compound, symmetry, system, functional, remark, result
ordered ZrSe1.5Te0.5, Cm, -, LDA, -, DOS near EF (about ±0.4 eV) 0.196 states/eV per atom
CuSn4, Ccce, -, MACE-MPA-0 (machine-learned potential), -, B0 49 GPa
AsMnSe4, -, freestanding sheet, PBEsol, -, DOS near EF (about ±0.4 eV) 0.354 states/eV per atom; spin polarisation near the Fermi level 0.15 %; maximum site-projected spin moment 2.576 μB
(100) MgS3Zn2 surface, Cmc21, 5.8 Å film, HSE06, -, γ_surf 0.44 J/m2
C2SiTaTi2, P-3m1, "neutral point defect N_i, 48-atom cell, from the pure elements", WC, doubtful: it includes the strain energy of another functional's geometry, formation enthalpy -1.49 eV
GaNi6W, P4/mmm, "neutral point defect Va_W, 32-atom cell, from the pure elements", r2SCAN, -, formation enthalpy 0.90 eV
Al3Cd2Ir2Sn, Cm, -, r2SCAN, -, mass per unit volume 9.199 g cm⁻³; avg. NN distance rNN 2.611 Å; lattice constant a 9.754 Å; b lattice parameter 3.883 Å; lattice constant c 7.718 Å; β (conventional cell) 92.44 deg
AlTi, I41/amd, "neutral point defect Va_Ti, 36-atom cell, Ti-rich", MACE-MPA-0 (machine-learned potential), -, formation enthalpy 2.30 eV
ordered PbSe0.375Te0.625, P2/m, "point defect Bi_Te (site 1 of 3), 1 in 10", HSE06, -, theoretical largest eigenvalue gap in the neighborhood of the Fermi level 0.602 eV; theoretical energy separation between the highest filled and lowest empty states 0.000 eV
K2P3, Fddd, -, r2SCAN, -, lattice constant a 8.342 Å; b lattice parameter 14.80 Å; lattice constant c 18.69 Å
C2TaTi3, P63/mmc, "neutral point defect Ta_Ti (6-fold site), 48-atom cell", r2SCAN, -, average nearest-neighbor outward relaxation at the defect site 0.015 Å; largest host-atom relaxation distance 0.024 Å
Cs2UO4, Cmmm, -, PBEsol, -, lattice constant a 9.050 Å; b lattice parameter 11.34 Å; lattice constant c 3.562 Å
(100) Ag4Au4Pd surface, I4/mmm, 8.6 Å film, PBEsol, -, γ_surf 1.35 J/m2
(10-10) Hf2N4Zr3 surface, P-3m1, 8.3 Å film, PBEsol, -, E_vac − EF 3.68 eV
TaSn2S3Se3, P3m1, "neutral Se-on-Sn antisite (site 2 of 2), 36-atom cell, from the pure elements", HSE06+D3(BJ), doubtful: it includes the strain energy of another functional's geometry, formation enthalpy 2.35 eV
MgSb2F8, -, "neutral F vacancy (site 1 of 3) in a sheet, 33-atom cell", HSE06, doubtful, VBM depth below vacuum 4.83 eV